Computed values

Task: estimate the DFT (r2SCAN) result for a (211) slab of HfTi2Au6 in Immm, orthorhombic.
Answer: work function 4.31 eV

Q: What does DFT (r2SCAN) give for BaAg2Al3 in P6/mmm, hexagonal?
A: The density is 5.59 g/cm³, the energy above competing phases is 31 meV/atom, the cohesive energy is 3.35 eV/atom and the states at Fermi level is 0.32 per eV per atom.

Q: What does DFT (r2SCAN) give for VWO5 in Pnma, orthorhombic?
A: The volume is 13.3 Å³/atom.

Task: estimate the DFT (r2SCAN) result for V8Os8Ir8Zn8H in Imm2 (no spin).
Answer: volume 13.2 Å³/atom

Q: What does DFT (r2SCAN) give for half-Heusler HfPtSn?
A: The net magnetic moment is 0.00 μB/atom.

Task: estimate the DFT (r2SCAN) result for Hf5W3O19 in C2, monoclinic.
Answer: shear modulus 75 GPa and Young's modulus 188 GPa

Q: What does RPBE give for a (001) slab of K5BaPd9Se12 in Fmm2, orthorhombic (slab: large) (remark: relaxed again to a volume 12% larger than its try's)?
A: The adsorption energy of OH by RPBE is 1.32 eV.

Task: estimate the PET-MAD, on structures that it relaxed and DFT didn't result for a (001) slab of TiV5W3Ag in P4/nmm, tetragonal (remark: on (001), next to Ag).
Answer: barrier to splitting gaseous H2O by a learned potential, which relaxed the structures 0.86 eV, barrier to splitting adsorbed H2O by a learned potential, which relaxed the structures 1.24 eV and transition-state energy for splitting H2O by a learned potential, which relaxed the structures 0.86 eV

Task: estimate the DFT (r2SCAN) result for Ag8Ru8O27 in R3m, rhombohedral.
Answer: formation energy -0.72 eV/atom

Task: estimate the DFT (r2SCAN) result for PdPt3Pb4 in P63/mmc, hexagonal.
Answer: calculated band gap 0.00 eV

Task: estimate the DFT (r2SCAN) result for MAX-phase Ti2GeC.
Answer: formation energy -0.89 eV/atom

Q: What does DFT (r2SCAN) give for a (10-12) slab of AlB2-type TiB2 in P6/mmm, hexagonal?
A: The work function is 4.06 eV.
Experimentally, TiB2 (P6/mmm) has a work function of 4.19 eV.

Q: What does DFT (r2SCAN) give for CuPt3O6 in Cmmm, orthorhombic?
A: The density is 11.06 g/cm³, the energy above competing phases is -8 meV/atom, the cohesive energy is 4.45 eV/atom and the states at Fermi level is 0.16 per eV per atom.

Task: estimate the DFT (r2SCAN) result for NaGdTiO4 in Pbcm, orthorhombic.
Answer: formation energy -3.22 eV/atom

Task: estimate the r2SCAN+rVV10 result for Ba19Se21 in P-1, triclinic.
Answer: shear modulus 20 GPa and Young's modulus 51 GPa

Task: estimate the DFT (r2SCAN) result for Ti24Sn12O in P-62m, hexagonal (spin-restricted).
Answer: formation energy -0.46 eV/atom

Task: estimate the DFT-PBEsol result for MgNiIr in Cmcm, orthorhombic.
Answer: bulk modulus 176 GPa

Q: What does r2SCANh give for SrMg2P2 in P-3m1?
A: The calculated band gap is 2.27 eV.

Q: What does DFT (r2SCAN) give for SrHfPd2 in P4/mmm?
A: The volume is 21.7 Å³/atom.

Q: What does DFT (r2SCAN) give for TiSnTe in P4/nmm?
A: The formation energy is -0.44 eV/atom.

Q: What does hybrid DFT (HSE06) give for a neutral vacancy on the O sublattice in double perovskite La2MgZrO6?
A: The change of the net moment by a vacancy is 0.00 μB.

Q: What does r2SCAN+rVV10 give for Cu2NS4 in P2/m, monoclinic?
A: The formation energy is -0.12 eV/atom.

Q: What does the study of a defect (r2SCAN, against HSE06's band edges, with one trapped carrier's self-interaction removed) give for Li on Zn's site in MgCdZn2S4 in I-4?
A: The defect's formation energy in mid-gap, under the growth that favours it is 0.13 eV.

Q: What does DFT (r2SCAN) give for a (010) slab of K3W3O10 in Cmcm, orthorhombic?
A: The adsorption energy of whole H2 in r2SCAN is -0.05 eV.

Q: What does DFT (r2SCAN) give for interstitial H in Ta13VB4C12 in P-3m1, trigonal?
A: The binding energy of one added H atom is -1.86 eV, the volume that one added H atom takes up is 2.7 Å³ and the change of the cell's net moment with one H atom added is 0.00 μB.

Q: What does DFT (r2SCAN) give for BiSiAsO5 in R3, rhombohedral?
A: The density is 3.65 g/cm³, the energy above competing phases is 171 meV/atom and the cohesive energy is 4.80 eV/atom.

Task: estimate the r2SCAN+rVV10 result for a (0001) slab of PbGe3O8 in P-3m1, trigonal (remark: about 0.4 eV more on a face of like energy).
Answer: semilocal ionisation energy 6.85 eV and semilocal electron affinity 5.25 eV

Q: What does DFT (r2SCAN) give for Mg2TlIn5Si2As2P8 in P-421m?
A: The net magnetic moment is 0.00 μB/atom.

Task: estimate the r2SCAN+U result for Mn11Sb2O14 in R-3m, rhombohedral.
Answer: density 4.94 g/cm³ and energy above competing phases 103 meV/atom

Q: What does DFT (r2SCAN) give for Ca5ScS6 in P-3m1, trigonal?
A: The volume is 22.0 Å³/atom.

Task: estimate the DFT (r2SCAN) result for SnB6 in P-3m1, trigonal.
Answer: net magnetic moment 0.00 μB/atom

Task: estimate the r2SCAN+U result for CrVO3 in R-3.
Answer: density 5.05 g/cm³ and energy above competing phases 1 meV/atom